DFT-PBE run on Ru4SiGe3 (R3, rhombohedral) finished: ρ = 9.438 g/cm^3, mean nearest-neighbor separation = 2.440 Å, a-axis length = 6.898 Å, unit-cell edge length c = 8.330 Å, average distance from the Ru site to its 13 nearest neighbors = 2.778 Å
DFT-PBEsol run on ZrVAl6 (P4/mmm, tetragonal), applied [110]–[001] shear of +1.5% finished: electronic DOS in a window of about ±0.2 eV centered on the Fermi energy = 0.633 states/eV per atom, spin polarization near EF = 31.45 %, maximum site-projected spin moment = 1.299 μB, strain energy per atom = 0.970 meV per atom, shear component of the stress tensor = 1.308 GPa
PET-OMat-S (machine-learned potential) run on WTeO6 (R-3, rhombohedral), +3% (0001) biaxial strain finished: strain energy per atom = 8.345 meV per atom, mean in-plane stress (negative in compression) = 3.390 GPa
revPBE run on Ba2ScNbO6 (P4/mmm, tetragonal) finished: calculated band gap Eg = 0.59 eV
DFT-PBEsol run on FeCoPtRh (Pmmm, orthorhombic) finished: ρ = 13.34 g/cm^3, mean nearest-neighbor separation = 2.613 Å, a-axis length = 3.643 Å, unit cell dimension b = 3.747 Å, unit-cell edge length c = 3.764 Å, average distance from the Rh site to its 12 nearest neighbors = 2.629 Å
PBE+rVV10L run on γ-TiAl (P4/mmm, tetragonal) finished: cell volume per atom = 16.1 Å³ per atom
GW (G₀W₀@LDA) run on Zn2STe (P-4m2, tetragonal) finished: calculated minimum direct band gap = 1.682 eV
LDA (VWN) run on TiSSe, isolated sheet finished: density of states at the Fermi level = 0.299 states/eV per atom
DFT-PBEsol run on Na4RuIrO6 (C2), at 4 GPa finished: magnetic moment = 0.25 Bohr magnetons per atom
TPSS run on Ba4Bi3 (I-43d) (remark: doubtful) finished: electronic DOS in a window of about ±0.4 eV centered on the Fermi energy = 0.629 states/eV per atom
PBE+U run on SrFe2Ge2O8 (P-3, trigonal) finished: formation energy per atom = -2.18 eV atom⁻¹
DFT-PBEsol run on ScGe2SbS5, isolated sheet, under an in-plane biaxial strain of +1% finished: calculated minimum direct band gap = 0.852 eV
DFT-r2SCAN run on MgLi2In (Fm-3m, cubic) finished: electronic DOS in a window of about ±0.2 eV centered on the Fermi energy = 0.277 states/eV per atom, Fermi velocity averaged over the Fermi surface = 10.60 10⁵ m/s
PET-OMat-S+D3(BJ) (machine-learned potential) run on GaAlNP (P3m1, trigonal), -3% (0001) biaxial strain, out-of-plane dimension fixed finished: lowest Γ-point phonon frequency excluding acoustic modes (imaginary reported as negative) = 57.41 cm⁻¹
SevenNet-l3i5 (machine-learned potential) run on InGa2Al2As5 (Imm2) (remark: without LO-TO splitting) finished: ω_max(Γ) = 342 cm⁻¹
PBE+D3(BJ) run on Hf2ZrS6 (P-3m1, trigonal), -0.75% uniaxial strain parallel to [1-100] finished: average transverse strain = 0.128 %
GLLB-SC run on W4SeS7 (R3m, rhombohedral), +1% (0001) biaxial strain (remark: doubtful: the k-points may have missed a band edge, or a crossing of bands) finished: calculated minimum direct band gap = 2.067 eV
mBJ run on Si2ZrO6 (Immm, orthorhombic) (remark: doubtful) finished: electron effective mass m* = 0.90 m_e
CHGNet 0.3.0 (machine-learned potential) run on CdZnO2 (Cm, monoclinic) finished: cell volume per atom = 14.6 Å³ per atom
MACE-MPA-0 (machine-learned potential) run on SrHfO3 (P4/mbm, tetragonal) finished: cell volume per atom = 14.0 Å³ per atom
PET-OMat-S (machine-learned potential) run on PtCoOSe (R3m, rhombohedral), +1.6% (0001) biaxial strain, out-of-plane dimension fixed finished: strain energy per atom = 4.464 meV per atom, mean in-plane stress (negative in compression) = 2.795 GPa
WC run on CsLiTa2O6 (Amm2, orthorhombic) finished: directionally averaged hole effective mass (harmonic mean) = 1.692 m_e
DFT-PBEsol run on InGaAl2O6 (R3, rhombohedral), at a pressure of 6 GPa finished: cell volume per atom = 9.6 Å³ per atom
PBE+D4 run on In3Al2GaSe4Te2, isolated sheet, uniaxial strain of +1.5% parallel to the shortest primitive vector finished: directionally averaged hole effective mass (harmonic mean) = 0.305 m_e